First-principles data

crystal, symmetry, system, method, remark, result
ZnO, -, "substitutional Ag on the Zn site (Ag_Zn), charge +1, spin 1, about Cs symmetry, nucleus: Zn with 4 O at 1.95 to 2.03 Å, 3.24 Å from the atom with the most spin", r2SCAN on HSE06 geometries, the isotropic part lacks core polarization, ⁶⁷Zn isotropic hyperfine interaction A_iso -5.40 MHz; ⁶⁷Zn anisotropic hyperfine constant b (A∥ = a + 2b) 0.60 MHz
reaction of adsorbed W(OH) with adsorbed H to give adsorbed W and adsorbed H2O on the Si-terminated (112) surface of tetragonal WSi2, -, -, RPBE//rev-vdW-DF2, "the saddle is only one stage's, and another may be higher; DFT didn't follow the whole path", reaction barrier referenced to the separately adsorbed reactants 2.59 eV
(001) rs-SrO/rs-BaO SL, -, "2 and 1 cation planes in turn, stress-free, space group I4/mmm, pseudocubic axes a ≤ b, single domain at 0 K and fixed strain", DFT-LDA, not checked against measurements, mean static relative permittivity 46.0; static k value (out of plane) 76.1; static dielectric constant along a 30.9; b-axis static dielectric constant 30.9; εc(0) 76.1
(0001)-oriented LaF3 surface, -, "reaction LaI* + F* + HI(g) → LaI2* + HF(g) at a top La atom (originally bonded to 9 F), 1.33 nm² surface cell", r2SCAN+rVV10, not checked against measurements, reaction energy of ligand uptake -0.13 eV
SiH4 on freestanding 1L-WSe2, -, molecularly adsorbed at 0.66 per nm², r2SCAN+rVV10, not checked against measurements, adsorption energy E_ads (negative = exothermic) -0.18 eV
isolated neutral K–Zn atom pair, -, "lowest state found, E(AB) − E(A) − E(B)", scalar-relativistic CCSD(T), not checked against measurements, two-body interaction energy at 0.5 Å separation 1091.6 eV; two-body interaction energy at 0.6 Å separation 580.1 eV; two-body interaction energy at 0.7 Å separation 328.6 eV; two-body interaction energy at 0.8 Å separation 200.8 eV; two-body interaction energy at 0.9 Å separation 129.8 eV; two-body interaction energy at 1 Å separation 86.55 eV
α-quartz SiO2, P3221, "Nb on Si's site, charge 0, spin 1/2, about C2 symmetry, nucleus: Nb with 4 O at 1.89 to 1.90 Å, part of the defect and with the most spin", hybrid DFT (HSE06), "transition-metal guests' couplings missed their lab check; much of the isotropic part may be the PAW potential's error; the PAW potential put a test molecule's isotropic part far off; the orbital term is left out, and may be large", isotropic part of the ⁹³Nb hyperfine tensor 241 MHz
"Ir(111) surface carrying 5.2 adsorbed iodine atoms per nm², with no termination before adsorption", -, "reaction HI(g) → I(surface) + 1/2 H2(g), 0.76 nm² surface cell", RPBE//r2SCAN+rVV10, r2SCAN+rVV10 missed its lab check, "cumulative average reaction energy up to this coverage, starting from zero -1.11 eV"
gaseous RhOCl(PF3), -, -, ωB97M-V//ωB97X-D3(BJ), "the singlet is spin-contaminated, so the true gap may be twice this", relative energy of the singlet (triplet taken as zero) 28.4 kJ/mol
gaseous PCl2(NHMe), -, name: dichloro(methylamino)phosphine, ωB97M-V without VV10//ωB97X-D3(BJ), -, μ 3.02 D
a shorted capacitor of wurtzite Al0.67Sc0.33N (0001) between B-ended TiB2(0001) electrodes, -, "8 cation planes thick, ordered alloy with zigzag chains of the rarer cation, AlB2-type TiB2 strained to fit the film, abrupt single-domain model", HSE06 band edges on the r2SCAN+rVV10 line-up, this method missed its lab check; the electrode is strained by up to 6.8%; an electrode reconstructed, electron SBH at the interface on the tail side of the polarization vector 1.61 eV; conduction-band offset from the electrode Fermi level (P toward the interface) 3.05 eV; Φp (P pointing away from the interface) 2.81 eV; p-type Schottky barrier with polarisation pointing towards the interface 1.37 eV
formation of cyclo[C(CHCH3)CCHCHCH]* and H* from cyclo[C(CH2CH3)CCHCHCH]* on the Ru(10-15) facet, -, -, harmonic transition-state theory on rev-vdW-DF2, this method missed its lab check on barriers, "log10 of the rate constant of the forward reaction in s⁻¹ at 200 °C 9.3; log10 of the rate constant of the forward reaction in s⁻¹ at 300 °C 9.9; log10 of the rate constant of the forward reaction in s⁻¹ at 400 °C 10.4; log10(k_rev/s⁻¹) at 300 °C, per site at unit coverages 6.1"
(0001)-oriented wurtzite AlN between shorted (110)-oriented niobium electrodes, -, "thickness 8 cation planes, bcc-Nb strained in plane to the ferroelectric, atomically sharp interfaces, monodomain", RPBE on r2SCAN+rVV10 geometries, the same calculation in HSE06 missed its lab check, electron SBH at the interface on the tail side of the polarization vector 1.87 eV; conduction-band offset from the electrode Fermi level (P toward the interface) 2.35 eV; Φp (P pointing away from the interface) 2.49 eV; p-type Schottky barrier with polarisation pointing towards the interface 2.00 eV
"Fe3/H-Si(111), with one H on every top Si atom", -, "lowest-energy isomer located, incl. any surface reaction", DFT (PBEsol), "the same calculation in r2SCAN+rVV10 missed its lab check; it reacts with the surface, and a lower structure may well be missing", binding energy per atom relative to isolated adatoms (positive = bound) 0.11 eV; formation energy per atom relative to the bulk metal 1.82 eV; cluster binding energy per atom with respect to atoms in vacuum (> 0 if bound) 3.83 eV
CoSi2, Fm-3m, "randomly placed Si vacancies, 2.9 per 100 lattice sites, or 4% of the Si sites", LDA on PBEsol geometries, -, N(EF) 0.36 states/(eV atom)
amorphous Al2O3 with 7.2 OH/nm², -, "reaction WF6 → WF5* + F* at a full inhibitor layer of aniline (bound by aniline + OH* → C6H6N* + H2O; 4.5 per nm²), less one molecule per cell,, 1.11 nm² supercell", r2SCAN+rVV10, not checked against measurements; one patch of a glass that a learned potential made; the slab has a lower form, reaction energy from the separated reactants to the adsorbed products -0.48 eV